{"compound": "an N vacancy with added H near the interface of Si3N4 on the polar faces of Al0.25Ga0.75N", "system": "1.2 Å into the amorphous Si3N4 from interface 1, the metal face, (0001), of Al0.25Ga0.75N against Si3N4", "method": "hybrid DFT (HSE06)", "remark": "one site in one model; shallow levels aren't counted; the passivant doesn't stay bonded at the defect; its depth differs with its charge", "stable charge with the Fermi level at the VBM of Al0.25Ga0.75N [e]": 4, "stable charge with the Fermi level at the CBM of Al0.25Ga0.75N [e]": 0.00}